{"compound": "gaseous InH", "system": "name: indium monohydride", "method": "binary-encounter-Bethe (BEB) theory on Hartree-Fock orbitals with an ωB97M-V threshold", "remark": "not checked against measurements", "electron-impact ionization rate coefficient (Maxwellian electrons, kT = 2 eV) [m³/s]": 6.6e-16, "electron-impact ionization rate coefficient (Maxwellian electrons, kT = 3 eV) [m³/s]": 3.4e-15, "electron-impact ionization rate coefficient (Maxwellian electrons, kT = 5 eV) [m³/s]": 1.5e-14, "electron-impact ionization rate coefficient (Maxwellian electrons, kT = 10 eV) [m³/s]": 5.3e-14}
{"compound": "TaAl₃ (tantalum trialuminide)", "space_group": "No. 139", "system": "D022 structure, in shear on (010) along [100], other stresses relaxed", "method": "r²SCAN", "true shear stress (at 21% shear strain) [GPa]": 24.1, "true shear stress (at 24.5% shear strain) [GPa]": 25.0, "true shear stress (at 28% shear strain) [GPa]": 24.7, "true shear stress (at 31.5% shear strain) [GPa]": 22.8}
{"compound": "polar orthorhombic (Pca21) Hf₀.₅Zr₀.₅O₂ with Ge on 6.25% of the cation sites", "system": "(111) film at -2% biaxial strain, one quasi-random Hf15Zr15Ge2O64 cell, single domain, axis 1 the long one and 3 along the polarization as counted from fluorite", "method": "r²SCAN", "remark": "not checked against measurements", "piezoelectric constant e33 [C/m²]": -2.25, "piezoelectric constant e31 [C/m²]": -2.43, "piezoelectric constant e32 [C/m²]": -2.24, "piezoelectric constant e15 [C/m²]": -0.41, "piezoelectric constant e24 [C/m²]": 0.99}
{"compound": "RuSi (ruthenium monosilicide)", "space_group": "No. 221", "system": "point defect Fᵢ, most stable site, F next to 1 Si, host Si displaced off the lattice sites, F taken from HF with release of H2", "method": "PBEsol on rescaled r2SCAN geometries", "remark": "not checked against measurements", "solution energy (without zero-point energy) [eV]": 5.43, "solution energy (with zero-point energy from r2SCAN) [eV]": 5.40}
{"compound": "bixbyite indium oxide", "system": "point defect S_O, charge +1, spin 1/2, about C1 symmetry, nucleus: In with 6 O at 2.12 to 2.25 Å, 3.57 Å from the atom with the most spin", "method": "HSE06", "remark": "this charge is never the stable one", "quadrupole coupling eQVzz/h of ¹¹⁵In [MHz]": 138, "field-gradient asymmetry η": 0.71, "net spin on the atom (in its Voronoi cell) [electrons]": -0.004, "net s spin on the atom (in its PAW sphere) [electrons]": -0.002, "net p spin on the atom (in its PAW sphere) [electrons]": -0.003}
{"compound": "BP (boron phosphide)", "space_group": "No. 216", "system": "Ge replacing P at the coherent twin interface with (111) twin plane, a rotation twin, charge -1, relative to its site in the bulk on the polar fault's lower-energy side", "method": "HSE06 on r2SCAN geometries (VASP)", "remark": "not checked against measurements; uncertain by about 0.005 eV from the potential step across the fault", "site energy (1.0 Å from the fault's middle towards the cation face, in hexagonal stacking) [eV]": -0.085, "site energy (1.6 Å from the fault's middle towards the anion face, in cubic stacking) [eV]": 0.016}
{"compound": "WCl₆ adsorbed on the W (110) facet", "method": "rev-vdW-DF2", "remark": "some starts fell apart, so it may be short-lived", "zero-point energy change on adsorption [eV]": 0, "net Bader charge on the adsorbate [e]": -1.23, "work function change on adsorption (one adsorbate per 1.14 nm²) [eV]": 0.44, "highest harmonic wavenumber of the adsorbate [cm-1]": 373}
{"compound": "monoclinic hafnium oxide", "system": "point defect Rh_Hf, net spin 0 μB at charge -1 and 1 μB at charge -2", "method": "HSE06", "remark": "the host also self-traps holes; such energies were too low in their lab check", "vertical emission energy if radiative (hole capture at charge -2) [eV]": 2.74, "vertical photoionization energy (hole release from charge -1) [eV]": 5.48}
{"compound": "LiF(100)", "system": "reaction Li* + F* + Hhfac(g) → Li(hfac)* + HF(g) at a top Li atom (originally bonded to 5 F), 1.18 nm² cell", "method": "HSE06-D3(BJ)//r2SCAN+rVV10", "remark": "not checked against measurements", "reaction energy of the ligand's uptake [eV]": 0.49}
{"compound": "reaction in water in which peracetic acid oxidizes the Si–Si bond of SiH(OH)₂–SiH₃ (a molecular model of silicon)", "system": "3 further explicit waters, etchant at 1 mol/L, multistep oxidation", "method": "ωB97M-V/C-PCM//B3LYP-D4", "remark": "this method missed its lab check; the change with temperature is unreliable", "log10 of the Eyring rate per bond in s⁻¹ (80 °C, 1 mol/L of etchant)": -0.7}
{"compound": "BH₂ on Br/Mo(110) at an Br precoverage of 6.2 atoms/nm²", "system": "1.12 nm² cell", "method": "rev-vdW-DF2", "remark": "this method missed its lab check on clean surfaces", "formation energy (against BH3(g) and H2(g)) [eV]": -1.97, "change in adsorption energy from the clean surface (positive if weaker) [eV]": 0.50}
{"compound": "the reaction Ni(Me-amd)* → Ni* + Me-amd* on Ni-terminated δ-Ni2Si(100) (axes b < a < c)", "system": "Me-amd: N,N'-dimethylacetamidinate", "method": "harmonic transition-state theory on optB88-vdW//rev-vdW-DF2", "remark": "the same calculation in rev-vdW-DF2 missed its lab check on barriers", "log10 of the forward rate constant in s⁻¹ (200 °C)": 9.2, "log10 of the forward rate constant in s⁻¹ (300 °C)": 9.8, "log10 of the forward rate constant in s⁻¹ (400 °C)": 10.3, "log10 of the backward rate constant in s⁻¹ (300 °C, per site at unit coverages)": 10.0}
{"compound": "HBr on a (2×2)-O overlayer at fcc hollows on Ir(111), θ_O = 1/4 ML", "system": "coverage 0.98 per nm², reacted: split into Br (on Ir) and H (on O), 1 Br-H bond opened", "method": "r2SCAN+rVV10", "remark": "not checked against measurements; other products may be lower", "reactive adsorption energy from the gas (negative if exothermic) [eV]": -1.44}
{"compound": "melt-quenched amorphous InGaZnO₄ (quench rate 270 K/ps)", "system": "O atom (bonded to 1 In, 1 Ga and 2 Zn; to 1 In, 1 Ga and 1 Zn without the defect; 3.72 Å from the defect) at interstitial H (charge +1; as a hydroxyl; nearest metals Ga at 2.4 Å, Zn at 2.4 Å, Zn at 2.6 Å, Zn at 2.9 Å and Zn at 3.2 Å)", "method": "HSE06 on r2SCAN geometries", "remark": "such values missed their lab check; a learned potential made the glass", "quadrupole coupling C_Q of ¹⁷O [MHz]": -2.29}
{"compound": "adsorbate-free Cu(111) surface", "system": "ordered monolayer of the phosphonic acid C10H6F17O3P (R-PO(OH)2 → RPO3* + H2, R = 1H,1H,2H,2H-perfluorodecyl), 2.6 molecules per nm², 1 per cell", "method": "rev-vdW-DF2", "number of gauche bonds in the tails [per cell]": 0, "mean number of bonds to the surface [per molecule]": 4, "mean bond length from the molecule's O to the surface's Cu [Å]": 2.04}
{"compound": "fluorosilicate glass (SiOF) with 7% F (modelled as Si36F8O68)", "system": "reaction Si-O + HCl → Si-Cl + H-O of one molecule with one Si-O bond, lowest found in a search over such bonds", "method": "rev-vdW-DF2 on r2SCAN+rVV10 geometries", "remark": "barely checked against measurements; the glass is a bond-switching model; probably about 0.2 eV too low, to judge by coupled cluster on molecules", "transition-state energy (relative to the free gas and the empty glass) [eV]": 0.83}
{"compound": "OH/H-terminated Ge(100)-(2×1) (one of each per dimer, all OH on the same side of the dimer row)", "system": "loss peak (mostly the O-H stretch of OH bonded to Ge) in the infrared difference spectrum (after less before, reacting groups only, field normal to the surface, 20 cm-1 line width) of the step O-H* + SiMe3(NMe2) → O-SiMe3* + HNMe2, 1.3 nm² cell", "method": "r2SCAN+rVV10", "remark": "not checked against measurements; this method's intensities are noisy on Si and Ge, and weak ones by twofold or more; the product may have lower forms", "infrared intensity lost (per cell, as that of one line of the same height) [km/mol]": 59}
{"compound": "gaseous SnMe3I⁻", "system": "doublet, anion of: iodotrimethyltin", "method": "ωB97X-D3(BJ)", "shortest Sn-C distance (center to ligand) [Å]": 2.171, "longest Sn-C distance (center to ligand) [Å]": 2.228, "Sn-I distance [Å]": 3.091, "smallest C-Sn-C angle [degrees]": 99, "largest C-Sn-C angle [degrees]": 102, "smallest C-Sn-I angle [degrees]": 93}
{"compound": "amorphous SiO₂ with 4.1 OH/nm²", "system": "reaction C5H15N2Si* + H* → CH4 + C4H12N2Si* at a full inhibitor layer of tris(dimethylamino)(methyl)silane (bound by SiMe(NMe2)3 + H* → SiC5H15N2* + C2H7N; 1.4 per nm²), 1.45 nm² cell", "method": "optB88-vdW//r2SCAN+rVV10", "remark": "r2SCAN+rVV10 missed its lab check on layers' densities and losses; one patch of a glass that a learned potential made; the slab has a lower form", "reaction energy (to the adsorbed products) [eV]": -0.33, "reaction energy (to the separated products) [eV]": -0.09, "desorption energy of the gaseous product [eV]": 0.24}
{"compound": "gas-phase dissociative ionization e⁻ + GaMe2(OH) → GaMe2 + OH⁺ + 2 e⁻", "method": "PBE0-D3(BJ)//ωB97X-D3(BJ)", "remark": "not checked against measurements", "thermochemical threshold energy at 0 K [eV]": 17.47}
{"compound": "reaction Si(CH3)(N(C(CH3)(NCH3))(CH3))* → Me-amd* + SiCH3* on Ni(111)", "system": "Me-amd: N,N'-dimethylacetamidinate", "method": "r2SCAN+rVV10//rev-vdW-DF2", "remark": "not checked against measurements", "reaction energy (each species adsorbed separately) [eV]": -0.17}
{"compound": "CdTe (cadmium telluride)", "space_group": "No. 216", "system": "P replacing Te at the coherent twin interface with (111) twin plane, a rotation twin, charge -1", "method": "HSE06 on r2SCAN geometries", "remark": "not checked against measurements", "segregation energy (on the site nearest the fault plane, negative if bound, from the side of the polar fault on which the guest's energy is lower) [eV]": 0.016, "segregation energy (on the lowest site near the fault, negative if bound, from the side of the polar fault on which the guest's energy is lower) [eV]": 0.007}
{"compound": "gas-phase dissociative ionization e⁻ + CoCp(NH3) → Co(NH3) + Cp⁺ + 2 e⁻", "method": "ωB97M-V//ωB97X-D3(BJ)", "remark": "not checked against measurements; a ground state's spin is unsure", "thermochemical threshold energy at 0 K [eV]": 11.81}
{"compound": "pristine (101̄0) facet of β-phase Si₃N₄", "system": "Cl atom (bonded to Si of the surface; one of 2 alike) of reacted HfCl4 (split into Cl2Hf (on N and Si) and 2 × Cl (on Si)), coverage 0.76 per nm²", "method": "r2SCAN ΔSCF on r2SCAN+rVV10 geometries", "remark": "not checked against measurements; other products may be lower", "core-level Cl 2p3/2 binding-energy shift (relative to Cl bonded to Hf in gaseous HfCl4) [eV]": -0.72, "initial-state part of the Cl 2p3/2 shift (relative to Cl bonded to Hf in gaseous HfCl4) [eV]": 0.16, "final-state (screening) part of the Cl 2p3/2 shift (relative to Cl bonded to Hf in gaseous HfCl4) [eV]": -0.88}
{"compound": "ZrCl4 adsorbed on Si(111), with one H on each top Si atom", "system": "coverage 0.87 per nm², intact", "method": "ωB97M-V//r2SCAN+rVV10", "remark": "not checked against measurements", "adsorption energy (negative if bound) [eV]": -0.45}
{"compound": "Ru deposited on Ru(0001) by thermal ALD with sequential pulses of Ru(C₆H₆)(tmm) and CH₃CH₂OH", "system": "doses: 10 Pa for 2 s then 100 Pa for 10 s, with 5 s purges, tmm: trimethylenemethane", "method": "a mean-field microkinetic model on rev-vdW-DF2 (worse than guessing on published processes)", "remark": "this model missed its lab check; the model has no sink for the precursor's carbon, so any that stays limits growth; no growth of Ru, with solid C favoured; that may be false, as this functional puts deposition too far uphill", "net Ru growth per cycle (100 °C) [atoms/nm²]": 0.00, "net Ru growth per cycle (200 °C) [atoms/nm²]": 0.00, "net Ru growth per cycle (300 °C) [atoms/nm²]": 0.00, "net Ru growth per cycle (400 °C) [atoms/nm²]": 0.00}
{"compound": "C-type yttrium oxide", "system": "point defect Al_Y, in its lowest form at each charge", "method": "HSE06", "remark": "the supercell may bias an open shell's anisotropy; unreliable, as a carrier is only weakly bound; not checked against measurements", "transition level above the valence band top at a hydrostatic volume change of -1.5% (0/-1) [eV]": 5.380, "transition level above the valence band top at a hydrostatic volume change of +1.5% (0/-1) [eV]": 5.288, "transition level above the valence band top at -2% biaxial strain in the (001) plane in the most favourable orientation (0/-1) [eV]": 5.380, "transition level above the valence band top at +2% biaxial strain in the (001) plane in the most favourable orientation (0/-1) [eV]": 5.248, "transition level above the valence band top at -1% strain under uniaxial stress along [110] in the most favourable orientation (0/-1) [eV]": 5.335, "transition level above the valence band top at +1% strain under uniaxial stress along [110] in the most favourable orientation (0/-1) [eV]": 5.316}
{"compound": "amorphous phase of MgSiO₃", "system": "reaction Si-O + NH3 → Si-NH2 + H-O of one molecule with one Si-O bond, at one 1.65 Å bond picked for a low transition state, with the attacked Si bonded to 4 O, and the leaving O to 1 Si and 2 Mg at angles of 93° and 113° to the bond", "method": "r2SCAN+rVV10", "remark": "this method missed its lab check on reaction energies; a learned potential made the glass; other bonds change too; the search is unsure in glasses with a metal", "reaction energy (from the free gas and the empty glass, negative if favourable) [eV]": 0.39}
{"compound": "near-interfacial V_O defect with one S atom added, a-Al₂O₃ on a-InGaZnO₄", "system": "0.4 Å into the amorphous Al2O3 from interface 2", "method": "HSE06", "remark": "one site in one model; includes a wider rearrangement of the stack; an unsure charge correction; a lower structure may be missing; not checked against measurements", "passivation reaction energy (negative if exothermic) exchanging atoms with orthorhombic S8 (Fermi level at mid-gap of amorphous InGaZnO4) [eV]": 0.21, "passivation reaction energy (negative if exothermic) from H2S, releasing H2 (Fermi level at mid-gap of amorphous InGaZnO4) [eV]": 0.64}
{"compound": "aqueous cleavage of the Si-O bond of Si(OSi(OH)3)F2-OSi(OH)3 (a cluster model of SiO2) by H3PO4", "system": "3 further explicit waters, etchant at 1 mol/L, associative path", "method": "ωB97M-V/SMD//B3LYP-D4", "remark": "this method missed its lab check", "Gibbs energy of the reactant complex relative to the separated reactants (25 °C) [kJ/mol]": 19.6, "Gibbs energy of the intermediate relative to the separated reactants (adduct, 25 °C) [kJ/mol]": 19.2, "Gibbs energy of the second transition state relative to the separated reactants (Si-O breaks and 2 H transfers, 25 °C) [kJ/mol]": 51.4, "Gibbs energy of the product complex relative to the separated reactants (25 °C) [kJ/mol]": 32.2}
{"compound": "CH₃N(CH₃)CHC(ads) → N(CH₃)₂(ads) + CHC(ads) on mixed-terminated (Al/Ni) NiAl(110)", "method": "harmonic transition-state theory on r2SCAN+rVV10//rev-vdW-DF2", "remark": "the same calculation in rev-vdW-DF2 missed its lab check on barriers", "log10 of the forward rate constant in s⁻¹ (200 °C)": 2.1, "log10 of the forward rate constant in s⁻¹ (300 °C)": 4.3, "log10 of the forward rate constant in s⁻¹ (400 °C)": 5.8, "log10 of the backward rate constant in s⁻¹ (300 °C, per site at unit coverages)": 7.1}
{"compound": "the reaction 5 Al(CH3CH(CH2)CH3)3(g) + ScCp2Cl(g) → Al3Sc(s) + AlCp(g) + AlCl(g) + CpH(g) + 15 CH3C(CH2)CH3(g) + 7 H2(g)", "method": "rev-vdW-DF2", "remark": "this method missed its lab check, putting depositions too far uphill", "electronic reaction energy [eV]": 13.93, "reaction free energy with each gas at 1 bar (200 °C) [eV]": -1.67, "reaction free energy with each gas at 1 bar (300 °C) [eV]": -4.45, "reaction free energy with each gas at 1 bar (400 °C) [eV]": -7.24}